{"formula": "Ir", "sg": "Fm-3m", "case": "solute Mo on the (111) surface, unreconstructed, with the B step (close-packed, with a triangular microfacet), on the vicinal (332) surface with terraces 12.5 Å wide, one Mo per 8.1 Å of step, with Mo in place of a top-layer Ir atom in the terrace's middle", "xc": "RPBE on rescaled PBEsol geometries", "magnetic moment on the Mo atom [μB]": 0.0}